Calculated properties

O-deficient Ge-doped monoclinic ZrO2 (P21/c), 3.12% of cations replaced by Ge and 1.56% of O sites vacant without charge compensation, stress-free, one quasi-random Zr31GeO63 cell by DFT (PBEsol) (remark: not checked against measurements) → average clamped static dielectric constant 20.7, mean optical dielectric constant 5.36, lowest eigenvalue of the clamped static dielectric tensor 17.4, middle eigenvalue of the static dielectric tensor at fixed strain 21.6, highest principal static relative permittivity at constant strain 23.2